[r2SCAN+rVV10] LiW2O4IBr4 [P-1]: K0 = 21 GPa
[r2SCAN+rVV10] TmAgGeTe₃ [P3m1, No. 156]: K0 = 50 GPa